DFT results

tetragonal SrScPt2Zn (I-4m2, tetragonal) by PBEsol => formation energy -0.8 eV/atom